Computed values

Compound; Space group; Case; Method; Remark; Result
rutile germanium oxide; -; O-site N next to Ge-site Ga (N(O)–Ga(Ge)); PBE0; -; (-/2-) thermodynamic transition level above the valence band edge 3.30 eV
orthorhombic Ca4GaN; Cmcm; -; r2SCAN+rVV10; -; "minimum calcium–nitrogen bond distance d_min 2.30 Å; minimum calcium–gallium bond distance d_min 3.25 Å"
triclinic RuSi4P4; P1; P-site Se (Se(P)), 1a (0.34, 0.23, 0.76), allowed μi giving the lowest defect ΔHf; r2SCAN with HSE06 band edges; -; ΔHf (EF = E_VBM + Eg/2) 0.84 eV
rhombohedral HfNbC2 (10-11) surface; R-3m; top layer C, then Nb; r2SCAN; -; vacuum work function 5.38 eV
Ga0.875Mo0.125P; F-43m; random alloy; r2SCAN; -; E_f -0.39 eV/atom
orthorhombic Bi2WO6 (bismuth tungsten oxide); Aea2; missing O atom (v(O)), Wyckoff site 8b, x = 0.23, y = 0.25, z = 0.71, growth conditions minimizing the defect formation energy; r2SCAN with HSE06 band edges; "further charges may be stable; By its imaginary polar vibration the perfect crystal would distort at 0 K, and these numbers are for the undistorted form"; "formation energy E_f of the defect with charge +2 for a Fermi level at the top of the valence band -3.92 eV; formation energy E_f of the defect with charge +1 for a Fermi level at the top of the valence band -0.99 eV; formation energy E_f of the defect with charge 0 for a Fermi level at the top of the valence band 1.54 eV"
Cr5Al2C3; R-3m; (01-12) surface, ending in Al over Cr, Cr, C and CrC; r2SCAN; -; tensile surface stress τ averaged over in-plane directions 1.4 N/m
PbFCl-type strontium fluoride chloride; -; Cl self-interstitial (Cl(i)); HSE06; -; "(+/-) thermodynamic transition level above the valence band edge 2.53 eV; (+/-) thermodynamic transition level below the conduction band edge 4.84 eV"
BiZn2VO6; P-1; Cr on Zn's site, site 2i at 0.28 0.39 0.67, in the growth that favours it most; r2SCAN with HSE06 band edges; -; ΔHf (EF = E_VBM + Eg/2) 1.14 eV
ZnVO3; Cmcm; (101) surface, ending in ZnVO3 over ZnVO3; r2SCAN+U; -; surface energy 0.84 J m⁻²
AgHg2AlS4; I-42m; Si on Al's site, in the growth that favours it most; r2SCAN with HSE06 band edges; -; "formation energy E_f of the defect with charge +1 for a Fermi level at the top of the valence band -1.15 eV; formation energy E_f of the defect with charge 0 for a Fermi level at the top of the valence band 0.41 eV"
tetragonal CsNaTe; P4/nmm; Te-site N (N(Te)); r2SCAN+rVV10 with HSE06 band edges; -; "(2+/+) thermodynamic transition level above the valence band edge 0.52 eV; (2+/+) thermodynamic transition level below the conduction band edge 2.37 eV; (+/0) thermodynamic transition level above the valence band edge 1.02 eV; (+/0) thermodynamic transition level below the conduction band edge 1.87 eV; (0/-) thermodynamic transition level above the valence band edge 2.40 eV; (0/-) thermodynamic transition level below the conduction band edge 0.50 eV"